formula; system; theory; remark; result
[Co(OH)4]²⁻ dissolved in water; tetrahedral, quartet; ωB97M-V/SMD//B3LYP-D4 with no outer waters; -; "IAO-derived charge on the cobalt atom 1.34 e; mean partial charge per coordinated hydroxide in the intrinsic atomic orbital basis -0.84 e; partial charge on the most positive H atom from intrinsic atomic orbital analysis 0.358 e; atomic spin population of cobalt 2.74"
[Co(C2H4O7P2)(H2O)3]- (solvent: water); "octahedral, quintet, ligand bound by 1 alcohol O and 2 phosphoryl O, protonated at phosphoryl O; ligand, in any protonation state: 1-hydroxyethane-1,1-diphosphonate"; ωB97M-V/SMD//B3LYP-D4 with no outer waters; a ligand is largely a radical, so the oxidation state is only formal; "IAO-derived charge on the cobalt atom 1.42 e; intrinsic atomic orbital charge on the 1-hydroxyethane-1,1-diphosphonate ligand -2.67 e; average IAO charge per water ligand 0.08 e; partial charge on the most positive H atom from intrinsic atomic orbital analysis 0.433 e; atomic spin population of cobalt 2.79"
[Co(H3SiO4)(OH)(H2O)4] species in an aqueous medium; "octahedral, quartet, ligand bound by 1 O, protonated at O ×3; ligand, in any protonation state: silicate"; ωB97M-V/SMD//B3LYP-D4 with no outer waters; -; "IAO-derived charge on the cobalt atom 1.40 e; net charge on the H3SiO4 ligand from IAO population analysis -0.94 e; average IAO charge per water ligand 0.06 e; net IAO charge on coordinated hydroxide -0.69 e; partial charge on the most positive H atom from intrinsic atomic orbital analysis 0.428 e; atomic spin population of cobalt 2.78"
aqueous [Co(H2PO4)(H2O)5]²⁺; "octahedral, singlet, ligand bound by 1 phosphoryl O, protonated at phosphoryl O ×2; ligand, in any protonation state: phosphate"; ωB97M-V/SMD//B3LYP-D4 with no outer waters; -; "IAO-derived charge on the cobalt atom 1.51 e; net charge on the H2PO4 ligand from IAO population analysis -0.55 e; average IAO charge per water ligand 0.21 e; partial charge on the most positive H atom from intrinsic atomic orbital analysis 0.456 e"